orthorhombic NiDy2Si6 (Cmce, orthorhombic) / r²SCAN / mass per unit volume 5.91 g/cm³ / signed distance to the hull of all other phases (positive above) 15 meV atom⁻¹ / DOS at the Fermi level 0.20 per eV per atom
cubic WLi2O4 (Fd-3m, cubic) / r²SCAN / mass per unit volume 5.78 g/cm³ / signed distance to the hull of all other phases (positive above) 19 meV atom⁻¹ / crystal binding energy relative to isolated atoms 5.62 eV per atom
TbPtGe (Pnma) / r²SCAN / mass per unit volume 12.15 g/cm³ / signed distance to the hull of all other phases (positive above) 9 meV atom⁻¹ / DOS at the Fermi level 0.41 per eV per atom
LiZrTiTaC2S2 (R3m) / r²SCAN / mass per unit volume 6.34 g/cm³ / signed distance to the hull of all other phases (positive above) 55 meV atom⁻¹ / crystal binding energy relative to isolated atoms 6.40 eV per atom / DOS at the Fermi level 0.18 per eV per atom
cubic Mo2HfO8 (P213, cubic) / r²SCAN / mass per unit volume 4.31 g/cm³ / signed distance to the hull of all other phases (positive above) -5 meV atom⁻¹ / crystal binding energy relative to isolated atoms 6.22 eV per atom
tetragonal Al2OsRu2Ti (P4/mmm, tetragonal) / r²SCAN / mass per unit volume 9.98 g/cm³ / signed distance to the hull of all other phases (positive above) 3 meV atom⁻¹ / crystal binding energy relative to isolated atoms 6.18 eV per atom / DOS at the Fermi level 0.65 per eV per atom
LBO (LiB3O5) / r²SCAN / mass per unit volume 2.48 g/cm³ / signed distance to the hull of all other phases (positive above) -2 meV atom⁻¹ / crystal binding energy relative to isolated atoms 6.40 eV per atom; vs experiment: density = 2.47 g/cm³ (single crystal, X-ray density, X-ray diffraction)
Sr2Ga2Se5 (Pna21) / r²SCAN / mass per unit volume 4.67 g/cm³ / signed distance to the hull of all other phases (positive above) 33 meV atom⁻¹ / crystal binding energy relative to isolated atoms 3.89 eV per atom